First-principles data

- SnS2 (I41/amd), N substituting for S, 1 in 16: r2SCAN meta-GGA a-axis lattice constant 7.341 Å, c-axis lattice parameter 10.36 Å, average of the 3 shortest interatomic distances from the doping site 2.202 Å, per-atom volume change ΔV/V0 -1.633 %
- tetragonal CHfNTi (I-4m2, no. 119): r2SCAN meta-GGA a-axis lattice constant 4.447 Å, c-axis lattice parameter 8.921 Å